Calculations on In2O (indium suboxide) in No. 224 with PET-OMAD-S (machine-learned potential) yield an elastic stiffness c11 of 75.56 GPa, an elastic stiffness c12 of 48.73 GPa and an elastic stiffness c44 of -27.32 GPa.

Calculations on Ge5C3 in No. 215 with PBEsol yield an elastic stiffness c11 of 233.1 GPa and an elastic stiffness c12 of 88.63 GPa.

Calculations on AgRhPtBi in F-43m with MACE-MPA-0 (machine-learned potential) yield an elastic stiffness c11 of 119.6 GPa, an elastic stiffness c12 of 126.8 GPa and an elastic stiffness c44 of 42.42 GPa.

Calculations on HfGeO4 (hafnium germanate) in No. 115 with PBE (remark: doubtful: the cell is unstable against strain in DFT) yield an elastic stiffness c11 of 238.2 GPa, an elastic stiffness c12 of 252.5 GPa, an elastic stiffness c13 of 72.17 GPa, an elastic stiffness c33 of 175.4 GPa and an elastic stiffness c44 of -2638 GPa.

Calculations on CdPbTe2 in No. 156 with SevenNet-l3i5 (machine-learned potential) yield an elastic stiffness c11 of 35.30 GPa, an elastic stiffness c12 of 21.53 GPa, an elastic stiffness c13 of 20.47 GPa, an elastic stiffness c33 of 44.29 GPa and an elastic stiffness c44 of 0.34 GPa.

With LDA, we obtain for Cd2AsBr in No. 160 (remark: doubtful: the cell is unstable against strain in DFT) an elastic stiffness c11 of 59.33 GPa, an elastic stiffness c12 of 64.22 GPa, an elastic stiffness c13 of 15.46 GPa, an elastic stiffness c33 of 38.14 GPa and an elastic stiffness c44 of 4.68 GPa.

With PBE, we obtain for Li4OS in No. 215 (remark: doubtful: the cell is unstable against strain in DFT) an elastic stiffness c11 of 31.59 GPa, an elastic stiffness c12 of 32.54 GPa and an elastic stiffness c44 of -98.78 GPa.

Calculations on RuFe2Pt in No. 123 with MACE-MPA-0 (machine-learned potential) (remark: not the ground state) yield an elastic stiffness c11 of 165.7 GPa, an elastic stiffness c12 of 242.4 GPa, an elastic stiffness c13 of 170.4 GPa, an elastic stiffness c33 of 254.0 GPa and an elastic stiffness c44 of 113.3 GPa.

Calculations on Sr2MgWSe6 in I4/m with PET-OMAD-S (machine-learned potential) yield an elastic stiffness c11 of 77.69 GPa, an elastic stiffness c12 of 41.93 GPa, an elastic stiffness c13 of 44.98 GPa, an elastic stiffness c33 of 87.79 GPa and an elastic stiffness c44 of 0.02 GPa.

With PBE, we obtain for Ag3HBr2 in P-3m1 (remark: doubtful: the cell is unstable against strain in DFT) an elastic stiffness c11 of 41.72 GPa, an elastic stiffness c12 of 53.77 GPa, an elastic stiffness c13 of 43.41 GPa, an elastic stiffness c33 of 86.56 GPa and an elastic stiffness c44 of 12.62 GPa.

Calculations on ThOSe (thorium oxyselenide) in No. 129 (on the lattice of ThOTe) with SevenNet-l3i5 (machine-learned potential) yield an elastic stiffness c11 of 130.1 GPa, an elastic stiffness c12 of 46.63 GPa, an elastic stiffness c13 of 11.03 GPa, an elastic stiffness c33 of -46.82 GPa and an elastic stiffness c44 of 26.26 GPa.

Calculations on TiO2 in P42/nmc with PBEsol (remark: doubtful: the cell is unstable against strain in DFT) yield an elastic stiffness c11 of 299.6 GPa, an elastic stiffness c12 of 331.2 GPa, an elastic stiffness c13 of 67.64 GPa, an elastic stiffness c33 of 193.8 GPa and an elastic stiffness c44 of -152.1 GPa.

Calculations on AgNa7O4 in R-3m with WC yield an elastic stiffness c11 of 51.35 GPa, an elastic stiffness c12 of 32.31 GPa, an elastic stiffness c13 of 27.78 GPa, an elastic stiffness c33 of 50.28 GPa and an elastic stiffness c44 of 1.55 GPa.

With MACE-MPA-0 (machine-learned potential), we obtain for Tl2Zn3N2Te in No. 191 an elastic stiffness c11 of 85.14 GPa, an elastic stiffness c12 of 86.70 GPa, an elastic stiffness c13 of 12.79 GPa, an elastic stiffness c33 of 61.49 GPa and an elastic stiffness c44 of 4.71 GPa.

With MACE-MPA-0 (machine-learned potential), we obtain for TiSnSe in No. 156 an elastic stiffness c11 of 75.96 GPa, an elastic stiffness c12 of 26.98 GPa, an elastic stiffness c13 of 7.01 GPa, an elastic stiffness c33 of 27.02 GPa and an elastic stiffness c44 of -14.02 GPa.

Calculations on B2 TaRu in Pm-3m with PBE (remark: doubtful: the cell is unstable against strain in DFT) yield an elastic stiffness c11 of 123.5 GPa, an elastic stiffness c12 of 318.5 GPa and an elastic stiffness c44 of 84.08 GPa.

With MACE-MPA-0 (machine-learned potential), we obtain for YLuO3 in R-3c an elastic stiffness c11 of -1914 GPa, an elastic stiffness c12 of 2347 GPa, an elastic stiffness c13 of 65.56 GPa, an elastic stiffness c33 of 172.5 GPa and an elastic stiffness c44 of 55.09 GPa.

Calculations on KTl2AsO4 in No. 121 with LDA (remark: doubtful: the cell is unstable against strain in DFT) yield an elastic stiffness c11 of 82.22 GPa, an elastic stiffness c12 of 48.71 GPa, an elastic stiffness c13 of 26.58 GPa, an elastic stiffness c33 of 62.42 GPa and an elastic stiffness c44 of 0.87 GPa.

With PBEsol, we obtain for In2NSb in No. 115 an elastic stiffness c11 of 33.71 GPa, an elastic stiffness c12 of 102.4 GPa, an elastic stiffness c13 of 68.84 GPa, an elastic stiffness c33 of 70.53 GPa and an elastic stiffness c44 of 12.00 GPa.

With SevenNet-l3i5 (machine-learned potential), we obtain for RhIrNiAl in R3m an elastic stiffness c11 of 292.1 GPa, an elastic stiffness c12 of 268.8 GPa, an elastic stiffness c13 of 137.9 GPa, an elastic stiffness c33 of 368.3 GPa and an elastic stiffness c44 of -3.36 GPa.

With SevenNet-0 (machine-learned potential), we obtain for GeIn in No. 221 (on the lattice of PdIn) an elastic stiffness c11 of 159.6 GPa, an elastic stiffness c12 of 159.5 GPa and an elastic stiffness c44 of 28.33 GPa.

With LDA, we obtain for RePtSb in No. 216 (remark: doubtful: the cell is unstable against strain in DFT) an elastic stiffness c11 of 119.0 GPa, an elastic stiffness c12 of 206.2 GPa and an elastic stiffness c44 of -75.87 GPa.

With PBE, we obtain for BeLa2Sb2Te in No. 187 (remark: doubtful: the cell is unstable against strain in DFT) an elastic stiffness c11 of 42.11 GPa, an elastic stiffness c12 of 24.13 GPa, an elastic stiffness c13 of 29.10 GPa, an elastic stiffness c33 of 77.52 GPa and an elastic stiffness c44 of -6.94 GPa.

With MACE-MPA-0 (machine-learned potential), we obtain for Ru4Co3Ni in P4/mmm an elastic stiffness c11 of 200.3 GPa, an elastic stiffness c12 of 300.3 GPa, an elastic stiffness c13 of 248.9 GPa, an elastic stiffness c33 of 308.9 GPa and an elastic stiffness c44 of 168.8 GPa.

Calculations on PtNi3Zn4 in No. 146 with PET-OMat-S (machine-learned potential) yield an elastic stiffness c11 of 168.1 GPa, an elastic stiffness c12 of 126.6 GPa, an elastic stiffness c13 of 119.7 GPa, an elastic stiffness c33 of 162.2 GPa and an elastic stiffness c44 of -8.80 GPa.

With MACE-MPA-0 (machine-learned potential), we obtain for In (indium) in No. 221 an elastic stiffness c11 of 69.89 GPa, an elastic stiffness c12 of 12.37 GPa and an elastic stiffness c44 of -3.08 GPa.

With SevenNet-l3i5 (machine-learned potential), we obtain for Co2PtGe in No. 225 an elastic stiffness c11 of 246.6 GPa, an elastic stiffness c12 of 274.0 GPa and an elastic stiffness c44 of 76.70 GPa.

Calculations on LaScO3 (lanthanum scandate) in No. 156 with PBEsol (remark: doubtful: the cell is unstable against strain in DFT) yield an elastic stiffness c11 of 201.9 GPa, an elastic stiffness c12 of 157.3 GPa, an elastic stiffness c13 of 83.59 GPa, an elastic stiffness c33 of 142.3 GPa and an elastic stiffness c44 of 66.86 GPa.

With r²SCAN, we obtain for FeGa in No. 221 (remark: doubtful) an elastic stiffness c11 of -60.66 GPa, an elastic stiffness c12 of 235.6 GPa and an elastic stiffness c44 of -106.8 GPa.

Calculations on FeCoPt2 in No. 225 with PET-OMat-S (machine-learned potential) (remark: not the ground state) yield an elastic stiffness c11 of 73.79 GPa, an elastic stiffness c12 of 227.2 GPa and an elastic stiffness c44 of 111.6 GPa.

With r²SCAN, we obtain for SnO2 in P3221 an elastic stiffness c11 of 16.61 GPa, an elastic stiffness c12 of 13.39 GPa, an elastic stiffness c13 of 8.03 GPa, an elastic stiffness c33 of 46.02 GPa and an elastic stiffness c44 of 2.00 GPa.

Calculations on TiCu in R-3m with PET-OMat-S (machine-learned potential) yield an elastic stiffness c11 of 134.7 GPa, an elastic stiffness c12 of 87.73 GPa, an elastic stiffness c13 of 88.41 GPa, an elastic stiffness c33 of 214.8 GPa and an elastic stiffness c44 of 35.40 GPa.